Simulation summary

* tetragonal CuAl2 (copper dialuminide) (space group I4/mcm, #140), substitutional-interstitial Ru-C pair (Ru on the Cu site), θ structure, 96-site cell, d = 2.39 Å, 2 host atoms neighbouring both, C with 4 Al neighbours: r²SCAN change in the relaxation volume on pairing -2.4 Å³, largest displacement of a host atom 0.34 Å, Bader charge of Ru -3.19 e, shortest Ru-Al distance 2.54 Å, displacement of Ru off the lattice site 0.17 Å, Bader charge of C -2.57 e